Computed values

Compound  Space group  Method  Computed G0W0 band gap without excitonic effects [eV]
calcium zinc oxysulfide  P63mc  G0W0@r2SCAN, before the exciton  4.56